Simulation summary

At the DFT-LDA level, Ga2TeSe (P-6m2) (remark: without LO-TO splitting) shows a highest zone-center phonon frequency of 299 cm⁻¹.

According to GGA-PBEsol, SrThBr6 (R-3) (-2% (0001) biaxial strain) has a static dielectric constant of 8.3.

At the SevenNet-0 (machine-learned potential) level, BiRhF6 (R-3) shows a volume of 16.1 Å³ per atom.

At the PET-MAD-S 1.6 (machine-learned potential) level, NbVW (P-3m1) shows a bulk modulus of 167 GPa.